CdCs6S4 (P63mc) by r²SCAN+rVV10 -> Cs 5p orbital occupancy per atom 6.0, cesium 5p band centre (filled states only, valence band top at zero) -8.27 eV, Cd 4d orbital occupancy per atom 10, cadmium 4d band centre (filled states only, valence band top at zero) -7.05 eV, S 3p orbital occupancy per atom 5.4, sulfur 3p band centre (filled states only, valence band top at zero) -0.61 eV
ZnAgBa2 (R3m) by r²SCAN+rVV10 -> Ba 5p orbital occupancy per atom 6.0, barium 5p band centre (filled states only, Fermi level at zero) -14.45 eV, Ag 4d orbital occupancy per atom 9.9, silver 4d band centre (filled states only, Fermi level at zero) -5.13 eV, Zn 3d orbital occupancy per atom 10, zinc 3d band centre (filled states only, Fermi level at zero) -7.43 eV
PtMg2Sr2 (C2/c) by r2SCAN -> Pt 5d orbital occupancy per atom 9.5, platinum 5d band centre (filled states only, Fermi level at zero) -3.07 eV
La2Pd3AgGe4 (P-4m2) by r2SCAN -> Ag 4d orbital occupancy per atom 9.7, silver 4d band centre (filled states only, Fermi level at zero) -5.26 eV, Ge 4s orbital occupancy per atom 1.4, germanium 4s band centre (filled states only, Fermi level at zero) -8.69 eV, Ge 4p orbital occupancy per atom 2.8, germanium 4p band centre (filled states only, Fermi level at zero) -2.95 eV
Ga4PdBa (Pmma) by r2SCAN -> Ba 5p orbital occupancy per atom 5.9, barium 5p band centre (filled states only, Fermi level at zero) -13.90 eV, Pd 4d orbital occupancy per atom 9.2, palladium 4d band centre (filled states only, Fermi level at zero) -4.14 eV, Ga 4s orbital occupancy per atom 1.2, gallium 4s band centre (filled states only, Fermi level at zero) -6.00 eV
Y2RhPd3Ge4 (P-4m2) by r2SCAN -> Y 4d orbital occupancy per atom 2.0, yttrium 4d band centre (filled states only, Fermi level at zero) -2.59 eV, Rh 4d orbital occupancy per atom 8.4, rhodium 4d band centre (filled states only, Fermi level at zero) -2.91 eV, Pd 4d orbital occupancy per atom 9.2, palladium 4d band centre (filled states only, Fermi level at zero) -4.03 eV
Cr2PbBaO8 (C2/m) by r2SCAN -> Ba 5p orbital occupancy per atom 5.9, barium 5p band centre (filled states only, valence band top at zero) -10.49 eV, Pb 6s orbital occupancy per atom 1.8, lead 6s band centre (filled states only, valence band top at zero) -4.84 eV, Pb 6p orbital occupancy per atom 0.7, lead 6p band centre (filled states only, valence band top at zero) -3.51 eV
AgRbO (I4/mmm) by r2SCAN -> Rb 4p orbital occupancy per atom 6.0, rubidium 4p band centre (filled states only, valence band top at zero) -10.42 eV, Ag 4d orbital occupancy per atom 9.7, silver 4d band centre (filled states only, valence band top at zero) -3.30 eV, O 2p orbital occupancy per atom 5.2, oxygen 2p band centre (filled states only, valence band top at zero) -2.02 eV
Bi12SiO20 (I23) by r2SCAN -> O 2p orbital occupancy per atom 5.0, oxygen 2p band centre (filled states only, valence band top at zero) -2.42 eV
In2ScCsI6 (R3) by r²SCAN+rVV10 -> I 5p orbital occupancy per atom 5.4, iodine 5p band centre (filled states only, valence band top at zero) -2.53 eV
Sr3In8Ge3 (Immm) by r2SCAN -> Ge 4p orbital occupancy per atom 2.7, germanium 4p band centre (filled states only, Fermi level at zero) -2.84 eV
CrNiTeO6 (P-31c) by r²SCAN+U -> Te 5p orbital occupancy per atom 1.2, tellurium 5p band centre (filled states only, Fermi level at zero) -6.09 eV, O 2p orbital occupancy per atom 5.0, oxygen 2p band centre (filled states only, Fermi level at zero) -3.32 eV
Mg3Ga (Pm-3m) by r2SCAN -> Ga 4s orbital occupancy per atom 1.7, gallium 4s band centre (filled states only, Fermi level at zero) -6.10 eV, Ga 4p orbital occupancy per atom 3.5, gallium 4p band centre (filled states only, Fermi level at zero) -2.44 eV
ZnK2GeBr6 (R3) by r²SCAN+rVV10 -> Ge 4p orbital occupancy per atom 1.7, Br 4p orbital occupancy per atom 5.5, bromine 4p band centre (filled states only, valence band top at zero) -2.03 eV
ZnCu2Si (R-3m) by r2SCAN -> Cu 3d orbital occupancy per atom 9.7, copper 3d band centre (filled states only, Fermi level at zero) -3.82 eV, Zn 3d orbital occupancy per atom 10, zinc 3d band centre (filled states only, Fermi level at zero) -7.96 eV, Si 3p orbital occupancy per atom 3.0, silicon 3p band centre (filled states only, Fermi level at zero) -5.29 eV
La3YBi2 (P-4m2) by r²SCAN+rVV10 -> Bi 6s orbital occupancy per atom 1.6, bismuth 6s band centre (filled states only, Fermi level at zero) -10.99 eV, Bi 6p orbital occupancy per atom 3.6, bismuth 6p band centre (filled states only, Fermi level at zero) -2.64 eV